First-principles data

[HSE06+D3(BJ)//r2SCAN+rVV10] supported Fe cluster of 4 atoms on α-SiO₂(101) (cristobalite) with 4.9 single SiOH/nm², unreacted with the surface (remark: the same calculation in r2SCAN+rVV10 missed its lab check; may include a change of the surface itself; rests on an intact structure that is metastable against reacting with the surface): energy change on going from the flat-lying to the heaped or upright form = -0.25 eV
[r2SCAN+rVV10] a 3-atom Ag cluster on bare RuO2(110), unreacted with the surface (remark: this method missed its lab check; the slab's magnetism may be an artefact): energy change on going from the flat-lying to the heaped or upright form = 0.35 eV
[r2SCAN+rVV10] Fe_5 on O-terminated TiN(111), O filling every site of the next N layer, unreacted with the surface (remark: this method missed its lab check; a larger cell may hold a lower, longer shape; an idealized termination): energy change on going from the flat-lying to the heaped or upright form = -0.21 eV